First-principles data

* Nb4TaIr11 (Ama2), far pair: mBEEF (remark: doubtful: it includes the strain energy of another functional's geometry) pair interaction energy E$_{int}$ (negative values indicate attraction) 0.010 eV
* ZnYMgCa (#99): HSE06 calculated VBM–CBM gap 0.00 eV
* TaCuRb$_2$Se$_4$(010) (#70), d$_{slab}$ = 6.9 Å: r2SCAN CBM depth below vacuum 2.29 eV
* Pd$_2$B (#58): r2SCAN DOS near E$_F$ (about ±0.4 eV) 0.249 states/eV per atom
* CoIrGe$_2$(110) (#123), d$_{slab}$ = 4.1 Å: PBEsol total magnetic moment per atom 0.26 μB/atom
* Zr$_3$Hf$_2$C$_5$(100) (#12), d$_{slab}$ = 14.2 Å: HSE06 (remark: doubtful: it includes the strain energy of another functional's geometry) surface energy σ 4.08 J/m^2
* Zn$_3$Zr (#194), Sc dopant on a Zr site (Sc$_{Zr}$), site fraction 1/6: PET-MAD-S 1.6 (machine-learned potential) substitution energy E$_{sub}$ -0.05 eV
* potassium metathioborate (#167), Cs dopant on a K site (Cs$_{K}$), site fraction 1/6: B3PW91 calculated largest spacing between adjacent energy levels near the Fermi level 4.211 eV, calculated HOMO-LUMO gap 4.211 eV